First-principles data

Compound & Space group & Case & Theory & Remark & Formation energy E$_{f}$ [eV] \\
\hline
TiGeO4 & P-421m & neutral O interstitial, 24-atom cell, from the pure elements & LAK & doubtful: it includes the strain energy of another functional's geometry & 2.40 \\
rhombohedral CaGa$_{2}$Sb$_{2}$ & R$\bar{3}$m & neutral missing gallium atom (VGa), vs. pure elements, 35 atoms/cell & r²SCAN & - & 1.77 \\
rhombohedral B$_{5}$P$_{3}$As$_{2}$ & R3m & neutral boron self-interstitial (B$_\text{i}$), vs. pure elements, 40 atoms/cell & r²SCAN & - & 5.25 \\
orthorhombic Mg$_{2}$Cd$_{2}$Se$_{3}$Te & Pmm2 & neutral cadmium-on-tellurium antisite defect (CdTe), vs. pure elements, 32 atoms/cell & MACE-MPA-0 (machine-learned potential) & - & 2.79 \\